| Formula | System | Functional | Remark | Binding energy E$_b$ of the copper 2p3/2 level with respect to the Fermi energy after calibration to one experimental line [eV] | XPS chemical shift of Cu 2p3/2 from the substrate component [eV] | ΔBE_initial(Cu 2p3/2) vs. substrate peak [eV] | Final-state contribution to the Cu 2p3/2 core-level shift relative to the substrate peak [eV] |
|---|---|---|---|---|---|---|---|
| clean Cu(111) surface | surface Cu atom (bonded to 9 Cu, and to N of the adsorbate; 0.2 Å above the adsorbate-free surface's top heavy atom; one of 2 alike) beside the adsorbed product of the step Ti(NMe2)4 → Ti(NMe2)3* + NMe2*, adsorbate coverage of 1.14 per nm² | r2SCAN ΔSCF on r2SCAN+rVV10 geometries | its lab check passed, but had no case like this; the product may have lower forms | 932.45 | -0.36 | -0.22 | -0.14 |